Simulation summary

With HSE, we obtain for a neutral Pd vacancy (next to 12 Pd) in Pd4Rh in R-3m (35-site supercell, μ_Pd at the Pd-rich limit) (remark: doubtful: it includes the strain energy of another functional's geometry) a formation energy of 1.32 eV.

Calculations on neutral Br on the Te site in CoTeBr in Pmmn (24-atom cell, chemical potentials of the pure elements) with HSE (remark: doubtful: it includes the strain energy of another functional's geometry) yield a formation energy of -0.57 eV.

Calculations on a neutral Zr vacancy (14-fold site) in Bi2PdZr6 in P31m (27-atom cell, chemical potentials of the pure elements) with HSE (remark: doubtful: it includes the strain energy of another functional's geometry) yield a formation energy of 2.70 eV.

Calculations on a neutral native P interstitial in AlCa3Na3P4 in P6_3mc (44-atom cell, chemical potentials of the pure elements) with HSE (remark: doubtful: it includes the strain energy of another functional's geometry) yield a formation energy of 1.34 eV.

Calculations on a neutral Na vacancy in CrNaSe2 in P-3m1 (36-atom cell, chemical potentials of the pure elements) with r²SCAN yield a formation energy of 2.44 eV.

With r²SCAN, we obtain for neutral Ir on the vanadium site in Al2Ir2Mn2VTa in P-4m2 (32-atom cell, chemical potentials of the pure elements) a formation energy of 1.93 eV.

Calculations on neutral Ti on the Al site (next to 4 Al, 4 Nb and 4 Ti) in Al4RuNbTi2 in Pmmm (32-atom cell, chemical potentials of the pure elements) with GGA-PBEsol yield a formation energy of 0.56 eV.

Calculations on a neutral Hf vacancy in Al4ZnNi2Hf in I4/mmm (32-atom cell, chemical potentials of the pure elements) with TM (remark: doubtful: it includes the strain energy of another functional's geometry) yield a formation energy of 3.06 eV.

With HSE, we obtain for a neutral Sc vacancy in ScPt7 in Fm-3m (32-atom cell, Pt-rich) (remark: doubtful: it includes the strain energy of another functional's geometry) a formation energy of -0.18 eV.

Calculations on a neutral Te vacancy in a sheet of SnTeS4 (36-atom cell, chemical potentials of the pure elements) with HSE (remark: doubtful: it includes the strain energy of another functional's geometry) yield a formation energy of 3.02 eV.

With MACE-MPA-0 (machine-learned potential), we obtain for a neutral Cd vacancy (next to 1 Se and 3 Te) in Cd3Hg2Se2Te3 in Cm (30-atom cell, from the pure elements) a formation energy of 1.59 eV.

With HSE, we obtain for a neutral La interstitial in NaSrLaBr6 in P3 (27-atom cell, from the pure elements) (remark: doubtful: it includes the strain energy of another functional's geometry) a formation energy of 2.35 eV.

With BEEF-vdW, we obtain for a neutral Nb vacancy in NbNi4Al5 in P4/mmm (40-atom cell, from the pure elements) (remark: doubtful: it includes the strain energy of another functional's geometry) a formation energy of 1.65 eV.

Calculations on a neutral Zn-on-Cd antisite in CdZn3S2Se2 in Pm (32-atom cell, from the pure elements) with GGA-PBEsol yield a formation energy of -0.26 eV.

Calculations on a neutral P vacancy (next to 1 Al and 3 In) in InAl5N3P3 in P3m1 (48-atom cell, from the pure elements) with r²SCAN yield a formation energy of -0.64 eV.

With rev-vdW-DF2, we obtain for a neutral La-on-Ir antisite in LaIrZn in Pnma (24-atom cell, from the pure elements) (remark: doubtful: it includes the strain energy of another functional's geometry) a formation energy of 3.03 eV.

Calculations on a neutral P vacancy (next to 2 Nb and 4 Ta) in TaNbMoP3 in Amm2 (30-atom cell, from the pure elements) with PET-OMat-S (machine-learned potential) yield a formation energy of 4.12 eV.

With r2SCAN+D3(BJ), we obtain for a neutral P vacancy (site 2 of 2) in PtCaP in Pmc2_1 (24-atom cell, chemical potentials of the pure elements) (remark: doubtful) a formation energy of 3.32 eV.

With r2SCAN+SOC, we obtain for a neutral Ag vacancy (10-fold site) in SrAg8Ga4 in C2/m (26-atom cell, from the pure elements) (remark: doubtful: it includes the strain energy of another functional's geometry) a formation energy of 0.56 eV.

Calculations on neutral Sb on the Cu site in CuAgSbS4 in Imma (28-atom cell, chemical potentials of the pure elements) with MACE-MPA-0 (machine-learned potential) (remark: doubtful) yield a formation energy of 0.09 eV.

With MACE-MPA-0 (machine-learned potential), we obtain for a neutral H interstitial defect in ordered Sn0.4Si0.6 in Cm (30-site supercell, μ_Si at the Si-rich limit) a formation energy of 0.64 eV.

Calculations on a neutral N vacancy (next to 5 Ti and 1 V) in VTi5C3N3 in Pm (24-atom cell, chemical potentials of the pure elements) with HSE (remark: doubtful: it includes the strain energy of another functional's geometry) yield a formation energy of 2.22 eV.

Calculations on a neutral Te-on-As antisite in CrAsTe in P213 (24-atom cell, from the pure elements) with r²SCAN yield a formation energy of 0.48 eV.

With GGA-PBEsol, we obtain for a neutral W vacancy in WScF6 in Fm-3m (32-atom cell, chemical potentials of the pure elements) a formation energy of -1.19 eV.